Calculated properties

When the W3B (010) surface in Cmcm, No. 63 (13.8 Å film) is calculated with OFR2, the vacuum work function is 4.98 eV. When AgCaF4 in I4/mcm, No. 140 is calculated with r2SCAN, the density of states N(E) averaged over approximately EF ± 0.4 eV is 0.443 states/eV per atom.